Simulation summary

## rhombohedral IrNaTe$_2$ [R3m, no. 160]
DFT-r2SCAN results
theoretical direct band gap: 0.985 eV

## rhombohedral AuAg$_3$Se$_2$ [R32, no. 155], +2% [11$\bar{2}$0] uniaxial strain
PET-MAD-S 1.6 (machine-learned potential) results
wavenumber of the lowest-lying optical phonon at the Brillouin zone centre (negative if imaginary): 48.59 cm⁻¹

## CsK3Pb4O6 [R3]
MACE-MPA-0 (machine-learned potential) results
K$_0$: 17 GPa

## trigonal Zn$_3$Cu$_2$ [P$\bar{3}$m1, no. 164]
DFT (LDA) results
density of states N(E) averaged over approximately E$_F$ ± 0.2 eV: 0.349 states/eV per atom